Computed values

Crystal  Space group  Theory  Mean on-site interatomic force constant (IFC) for Co [N/m]  Mean on-site interatomic force constant (IFC) for C [N/m]  Mean on-site interatomic force constant (IFC) for N [N/m]  Mean on-site interatomic force constant (IFC) for H [N/m]  Mean on-site interatomic force constant (IFC) for Cl [N/m]
C10H6Cl6CoN2  #117  r2SCAN+rVV10  121  753  625  232  130